Simulation summary

formula & case & method & remark & result \\
\hline
the reaction SiH3N(C(CH3)(NCH(CH3)2))(CH(CH3)2)* → SiH2N(C(CH3)(NCH(CH3)2))(CH(CH3)2)* + H* on Co/Si-terminated CoSi(100) & - & r2SCAN+rVV10//rev-vdW-DF2 & the same calculation in rev-vdW-DF2 missed its lab check; a lower, chelated state may have been missed; it probably has a faster way to split; the slab's lower magnetic state isn't used & barrier height from the adsorbed reactant to the transition state 0.59 eV \\
the reaction CH3CH2I* → CH2CH2I* + H* on Ru(0001) precovered with 9.8 CO per nm² & 1.02 nm² cell & rev-vdW-DF2 & this method missed its lab check on clean surfaces' barriers; only an estimate, as no saddle converged; further bonds break past the saddle & barrier height from the adsorbed reactant to the transition state 1.12 eV \\
reaction Mo(acac)3* → Mo(CH$_{3}$C(O)CC(CH$_{3}$)O)(acac)2* + H* on Mo(110) precovered with 1.1 acac per nm² & 1.75 nm² cell, acac: acetylacetonate & optB88-vdW//rev-vdW-DF2 & the same calculation in rev-vdW-DF2 missed its lab check on clean surfaces' barriers; the layer rearranges into a higher form than its reference, and a lower one may exist; the search may have missed a lower arrangement of the layer & barrier height from the adsorbed reactant to the transition state 0.39 eV; saddle-point energy with respect to the gaseous reactant -5.49 eV; change in transition-state energy from the clean surface, with both energies relative to the gas 0.36 eV \\
the reaction CH3OH* → CH3O* + H* on Rh(111) precovered with 2.5 Me-amd per nm² & 1.57 nm² cell, Me-amd: N,N'-dimethylacetamidinate & optB88-vdW//rev-vdW-DF2 & the same calculation in rev-vdW-DF2 missed its lab check on clean surfaces' barriers & barrier height from the adsorbed reactant to the transition state 0.81 eV; reverse barrier height, E$_{b}$,rev, from products at infinite separation on the surface 0.76 eV \\
the reaction Al(CH3CH(CH2)CH3)2(dmap)* → Al(CH3CH(CH2)CH3)(dmap)* + CH3CH(CH2)CH3* on Al-terminated NiAl(100) & dmap: 1-dimethylamino-2-propoxide & RPBE//rev-vdW-DF2 & - & barrier height from the adsorbed reactant to the transition state 0.36 eV; saddle-point energy with respect to the gaseous reactant 0.02 eV \\
the reaction TiCpCl3* → Ti(cyclo[CCHCHCHCH])Cl3* + H* on Al-terminated γ-TiAl(110) precovered with 17.5 Al per nm² & 1.37 nm² cell & RPBE//rev-vdW-DF2 & an adsorbed state may be short-lived; the barrier may be too low, as DFT didn't follow the whole path; the saddle is mainly another motion than the bond's breaking & barrier height from the adsorbed reactant to the transition state 1.23 eV \\
dissociation of adsorbed CO$_{2}$ to adsorbed CO and O on Sc/Si-terminated ScSi(010) (unit cell with c < a < b) & - & rev-vdW-DF2 & this method missed its lab check; the saddle has no imaginary mode on a rigid slab & barrier height from the adsorbed reactant to the transition state 0.85 eV; saddle-point energy with respect to the gaseous reactant -1.45 eV \\
the reaction cyclo[CCH2CH2CHCHCH2CH2CH]* → cyclo[CCCH2CH2CHCHCH2CH2]* + H* on Ir(100) & - & rev-vdW-DF2 & this method missed its lab check & barrier height from the adsorbed reactant to the transition state 0.12 eV \\
the reaction CHCHCHC* → CHCHC* + CH* on Mo/Si-terminated tetragonal MoSi2(110) & - & r2SCAN+rVV10//rev-vdW-DF2 & the same calculation in rev-vdW-DF2 missed its lab check & barrier height from the adsorbed reactant to the transition state 1.45 eV \\
dissociation of adsorbed CpH into adsorbed Cp and H on the Al-terminated Ni$_{2}$Al$_{3}$(10$\bar{1}$1) surface & - & RPBE//rev-vdW-DF2 & - & barrier height from the adsorbed reactant to the transition state 0.73 eV; saddle-point energy with respect to the gaseous reactant -0.30 eV \\
reaction Ru(EtCp)* → Ru* + (EtCp)* on Al/Ru-terminated RuAl(110) & - & r2SCAN+rVV10//rev-vdW-DF2 & the same calculation in rev-vdW-DF2 missed its lab check; DFT didn't follow the whole path; the slab's lower magnetic state isn't used & barrier height from the adsorbed reactant to the transition state 2.20 eV \\
the reaction C2H6* → 2 CH3* on Pt(111) & - & r2SCAN+rVV10//rev-vdW-DF2 & the same calculation in rev-vdW-DF2 missed its lab check & barrier height from the adsorbed reactant to the transition state 2.25 eV; saddle-point energy with respect to the gaseous reactant 1.87 eV \\
reaction TiCpCl3* → TiCpCl2* + Cl* on Si/Ti-terminated C54-TiSi2(131) (axes a < b < c) & - & r2SCAN+rVV10//rev-vdW-DF2 & the same calculation in rev-vdW-DF2 missed its lab check; the barrier may be too low, as DFT didn't follow the whole path; it probably has a faster way to split; the top lies below the separated reactants or products & barrier height from the adsorbed reactant to the transition state -0.01 eV; saddle-point energy with respect to the gaseous reactant -2.92 eV \\
cleavage of adsorbed RhCl(CO)$_{2}$ to adsorbed RhCl(CO) plus adsorbed CO on Si-terminated MnP-type RhSi(011) (b < a < c) precovered to 12.6 Si per nm² & in-plane cell area 1.58 nm² & RPBE//rev-vdW-DF2 & the surface itself rearranges; an adsorbed state may be short-lived; it may split as it lands; the search may have missed a lower arrangement of the layer; only an estimate, as no saddle converged & barrier height from the adsorbed reactant to the transition state 0.95 eV \\
reaction ZrCp2* → Zr(cyclo[CCHCHCHCH])(Cp)* + H* on Al-terminated D023-ZrAl3(110) & - & optB88-vdW//rev-vdW-DF2 & the same calculation in rev-vdW-DF2 missed its lab check & barrier height from the adsorbed reactant to the transition state 0.93 eV \\
reaction Cu(Me-amd)* → Cu(CH3NC(CH2)NCH3)* + H* on Al/Cu-terminated θ-CuAl2(101) & Me-amd: N,N'-dimethylacetamidinate & rev-vdW-DF2 & this method missed its lab check & barrier height from the adsorbed reactant to the transition state 1.43 eV; saddle-point energy with respect to the gaseous reactant -3.34 eV \\